First-principles data

| crystal | symmetry | system | theory | result |
|---|---|---|---|---|
| C14H8O2 | P21/c | at 0.5 GPa | HSE06+D3 | lattice parameter a 7.701 Å; cell parameter along the b axis 3.868 Å; c lattice constant 15.53 Å; theoretical density 1.530 g/cc; mean nearest-neighbour distance 1.156 Å; shortest O–neighbor distance in the first coordination shell 1.224 Å |
| Sr6In2O | Fm-3m | - | MACE-MPA-0 (machine-learned potential) | V/N 34.0 Å3/atom |
| Ni7Ag | Fm-3m | cell parameters taken from Cu7Ag | PBEsol | electronic DOS in a window of about ±0.2 eV centered on the Fermi energy 1.645 states/eV per atom; spin polarization near the Fermi level -78.67 %; highest spin magnetic moment among all atomic sites 0.654 μ_B |
| HfTi2Zn3 | P4/mmm | - | r2SCAN | V/N 16.0 Å3/atom |
| HfTiAg | I4mm | - | PBEsol | Debye temperature Θ_D from the average sound velocity 288.6 K |
| antiperovskite Ni3GaC | - | - | r2SCAN | bulk modulus B 216 GPa |
| HgMnSSe | Cm | cell parameters taken from HgZnSSe | HSE06 | highest spin magnetic moment among all atomic sites 4.495 μ_B |
| Al3Cu4 | I4/mmm | +1% uniaxial strain along [001] | PBEsol | V/N 12.8 Å3/atom |